Computed values

[r2SCAN] Cs₂NaFeBr₆ (I4/mmm, no. 139), neutral native Na interstitial (Naᵢ), 30-atom cell (remark: not the ground state): M_tot per cell = 14 μ_B, highest spin magnetic moment among all atomic sites = 3.956 μ_B
[r2SCAN] NaSrBO₃ (sodium strontium orthoborate) (P2₁/c, no. 14), neutral Na vacancy (V_Na), 48-atom cell: M_tot per cell = 1 μ_B, highest spin magnetic moment among all atomic sites = 0.052 μ_B
[rMGGAC] Mg₃V₂O₈ (magnesium orthovanadate) (Cmce, no. 64), P-on-O substitution (P_O) (site 1 of 3), 1 in 16: M_tot per cell = 1 μ_B, highest spin magnetic moment among all atomic sites = 0.377 μ_B
[r2SCAN+rVV10] Na₂NiVF₇ (Imma, no. 74), neutral vanadium antisite on the Ni site, 44-atom cell (remark: not the ground state): M_tot per cell = 17 μ_B, highest spin magnetic moment among all atomic sites = 1.977 μ_B
[MS1] TiVO4 (P21/m), P substituting for O (site 4 of 4), 1 in 16: M_tot per cell = 3 μ_B, highest spin magnetic moment among all atomic sites = 1.011 μ_B
[r2SCAN] RuOsTe₄ (P2/m, no. 10), neutral Te antisite on the Os site (Te_Os), 24-atom cell (remark: doubtful: the moment doesn't fit the electron count, so bands are partly filled on this k-mesh): M_tot per cell = 0.609 μ_B, highest spin magnetic moment among all atomic sites = 0.094 μ_B
[PBEsol] cubic indium nitride, Ag-on-In substitution (Ag_In), 1 in 16: M_tot per cell = 2.046 μ_B, highest spin magnetic moment among all atomic sites = 0.376 μ_B
[r2SCAN] CaPdO₃ (P6₃22, no. 182), Na-on-Ca substitution (Na_Ca), 1 in 6: M_tot per cell = 0.999 μ_B, highest spin magnetic moment among all atomic sites = 0.060 μ_B
[r2SCAN] WMoSe₂Te₂ (P3̄m1, no. 164), vanadium-on-W substitution, 1 in 6 (remark: doubtful): M_tot per cell = 0.269 μ_B, highest spin magnetic moment among all atomic sites = 0.299 μ_B
[r2SCAN+D4] Mg₃HgS₄ (Cmmm, no. 65), As-on-S substitution (As_S) (next to 2 Hg and 4 Mg), 1 in 16 (remark: doubtful: the moment doesn't fit the electron count, so bands are partly filled on this k-mesh): M_tot per cell = 0.556 μ_B, highest spin magnetic moment among all atomic sites = 0.115 μ_B
[r2SCAN+D3(BJ)] ScSb₃Se₆ (Cm, no. 8), neutral Sb vacancy (V_Sb) (site 1 of 3), 30-atom cell (remark: doubtful): M_tot per cell = 0.916 μ_B, highest spin magnetic moment among all atomic sites = 0.106 μ_B
[r2SCAN] monoclinic tungsten trioxide (P2₁/c, no. 14), Sr-on-W substitution (Sr_W) (site 2 of 2), 1 in 8: M_tot per cell = 2 μ_B, highest spin magnetic moment among all atomic sites = 1.086 μ_B
[r2SCAN+rVV10] GeO2 (Ama2), In substituting for Ge, 1 in 12: M_tot per cell = 1 μ_B, highest spin magnetic moment among all atomic sites = 0.760 μ_B
[rSCAN] NaSrLaBr6 (P3), neutral Sr interstitial, 27-atom cell: M_tot per cell = 0.000 μ_B, highest spin magnetic moment among all atomic sites = 0.121 μ_B
[EV93] Sr₂ZnO₂I₂ (C2/m, no. 12), Sb-on-Zn substitution (Sb_Zn), 1 in 6: M_tot per cell = 1.009 μ_B, highest spin magnetic moment among all atomic sites = 0.283 μ_B
[PBEsol] ScAlTa₂O₈ (P2/m, no. 10), Hg-on-Al substitution (Hg_Al), 1 in 4: M_tot per cell = 1 μ_B, highest spin magnetic moment among all atomic sites = 0.216 μ_B
[r2SCAN] LiLuC₂O₆ (R3̄, no. 148), Zn-on-Li substitution (Zn_Li), 1 in 4 (remark: doubtful): M_tot per cell = 0.407 μ_B, highest spin magnetic moment among all atomic sites = 0.019 μ_B
[PBEsol] AgCu₂PS₄ (Pmn2₁, no. 31), Ir-on-Ag substitution (Ir_Ag), 1 in 4: M_tot per cell = 1.986 μ_B, highest spin magnetic moment among all atomic sites = 0.590 μ_B
[r2SCAN] FeVO₄ (iron vanadate) (I4̄m2, no. 119), Cl-on-O substitution (Cl_O), 1 in 16 (remark: doubtful: the moment doesn't fit the electron count, so bands are partly filled on this k-mesh): M_tot per cell = 0.778 μ_B, highest spin magnetic moment among all atomic sites = 3.763 μ_B
[SCAN0] In₂NP (P3m1, no. 156), Sn-on-P substitution (Sn_P) (site 3 of 4), 25% Sn (remark: doubtful: the cell isn't fully relaxed): M_tot per cell = 0.333 μ_B, highest spin magnetic moment among all atomic sites = 0.152 μ_B
[PBEsol] SrCaNI (P6̄m2, no. 187), neutral I vacancy (V_I) (next to 6 Sr), 32-atom cell (remark: doubtful: the moment doesn't fit the electron count, so bands are partly filled on this k-mesh): M_tot per cell = 0.778 μ_B, highest spin magnetic moment among all atomic sites = 0.013 μ_B
[r2SCAN] chalcopyrite MgSiP2 (I-42d), Mo substituting for Si, 1 in 16: M_tot per cell = 2 μ_B, highest spin magnetic moment among all atomic sites = 1.226 μ_B
[HSE12] Hf₂ZrS₄Se₂, neutral S vacancy (V_S) (site 3 of 4) in a sheet, 27-atom cell (remark: doubtful): M_tot per cell = 2 μ_B
[SCAN+rVV10] Ta₂O₅ (tantalum pentoxide) (Pmmn, no. 59), Ce-on-Ta substitution (Ce_Ta), 12.5% Ce (remark: doubtful: the moment doesn't fit the electron count, so bands are partly filled on this k-mesh): M_tot per cell = 0.659 μ_B, highest spin magnetic moment among all atomic sites = 0.089 μ_B
[r2SCAN] UIr₂ (Fd3̄m, no. 227), Y-on-U substitution (Y_U), 1 in 8 (remark: doubtful): M_tot per cell = 14.42 μ_B
[PBEsol] KB₂TaO₆ (Pmn2₁, no. 31), neutral K vacancy (V_K), 40-atom cell: M_tot per cell = 0.999 μ_B, highest spin magnetic moment among all atomic sites = 0.116 μ_B
[PBEsol+SOC] rhombohedral NdAl₃B₄O₁₂, neutral B antisite on the Al site (B_Al), 40-atom cell: M_tot per cell = 5.904 μ_B, highest spin magnetic moment among all atomic sites = 2.788 μ_B, largest orbital moment magnitude on any atom = 1.872 μ_B
[TASK] CrAg₃S₄ (I4̄2m, no. 121), neutral Cr vacancy (V_Cr), 32-atom cell (remark: doubtful): M_tot per cell = 0.917 μ_B
[TPSS] TiSn₃S₈ (R3̄m, no. 166), neutral native Sn interstitial (Snᵢ), 24-atom cell (remark: doubtful: the moment doesn't fit the electron count, so bands are partly filled on this k-mesh): M_tot per cell = 0.827 μ_B, highest spin magnetic moment among all atomic sites = 0.339 μ_B
[r2SCAN] MgZrTa₂O₈ (P2, no. 3), neutral Mg antisite on the Ta site (Mg_Ta) (site 2 of 2), 24-atom cell: M_tot per cell = 3 μ_B, highest spin magnetic moment among all atomic sites = 0.773 μ_B
[r2SCAN+rVV10] SrLu₂O₄ (strontium lutetium oxide) (Cmcm, no. 63), In-on-Sr substitution (In_Sr), 1 in 4: M_tot per cell = 1 μ_B, highest spin magnetic moment among all atomic sites = 0.193 μ_B
[PBEsol] bixbyite lanthanum oxide, Mo-on-La substitution (Mo_La) (site 1 of 2), 1 in 16: M_tot per cell = 3 μ_B, highest spin magnetic moment among all atomic sites = 1.869 μ_B